DFT results

We ran PBEsol on a neutral O interstitial in In2Ga3Al3Sb8 (space group P1) (32-atom cell, from the pure elements) and found that its E_form is -2.23 eV.